Simulation summary

According to GGA-PBEsol, the (001) facet of sanmartinite (zinc tungstate) (7.4 Å film) has an ionisation energy of 7.60 eV.
At the r2SCAN+D4 level, the (0001) beta-silicon nitride surface (7.3 Å film) shows an ionisation energy of 5.95 eV.
At the GGA-PBE level, the (110) CsKSnCl<sub>6</sub> surface (F-43m) (11.1 Å film) shows an ionisation energy of 7.24 eV.
According to r2SCAN+rVV10, a sheet of GeSb2Te4 (R3m) (2 layers) (remark: doubtful) has an ionisation energy of 5.22 eV.